Computed values

Calculations on diffusion of nickel along the Σ3 (112)[1$\bar{1}$0] symmetrical tilt grain boundary in face-centered cubic aluminum with DFT (r2SCAN) (remark: this method missed its lab check) yield a migration energy of the Ni–vacancy pair on Al sites along [1$\bar{1}$0] of 1.09 eV, a migration energy of the Ni–vacancy pair on Al sites along [11$\bar{1}$] of 1.34 eV and an E$_m$^[1$\bar{1}$0] (Ni interstitial/interstitialcy) of 0.94 eV.